{"compound": "GeSiN2O", "space_group": "Cm", "system": "(010) surface, 4.5 Å film", "method": "PET-OMat-S (machine-learned potential)", "γ_surf [J/m²]": 1.96}
{"compound": "6H-ZnS (10-10)", "system": "10.9 Å thick", "method": "r2SCAN", "γ_surf [J/m²]": 0.90}
{"compound": "rubidium fluoride (RbF)", "space_group": "Fm-3m, no. 225", "system": "(001) surface, 8.2 Å thick", "method": "PBE", "γ_surf [J/m²]": 0.16}
{"compound": "CuAl2SiN4", "space_group": "P-6m2", "system": "(11-20) surface, 4.7 Å film", "method": "PET-MAD-S 1.6 (machine-learned potential)", "γ_surf [J/m²]": 2.07}